DFT results

Formula	Symmetry	System	Functional	Result
Ru5RhPt2	P3m1	-	DFT-LDA	N(E) within ~0.2 eV of E_F 1.031 states/eV per atom
YbNiGa(001)	Pnma	film thickness 7.3 Å	r²SCAN	surface energy σ 1.39 J/m^2